{"compound": "bare α-Al2O3(0001)", "system": "surface Al atom (bonded to 3 O, and to C of the adsorbate; 0.3 Å above the adsorbate-free surface's top heavy atom) beside intact adsorbed benzene, coverage 0.73 per nm²", "method": "HSE06 ΔSCF on r²SCAN+rVV10 geometries", "Al 2p3/2 chemical shift referenced to the substrate's own Al 2p3/2 line [eV]": -0.09}